DFT results

DFT-r2SCAN predicts that RbSnAlF6 [P1] has a Debye temperature (elastic) of 245.5 K.

DFT-PBEsol gives rhombohedral Tl2FBr [R-3m, rhombohedral] a Debye temperature (elastic) of 110.9 K.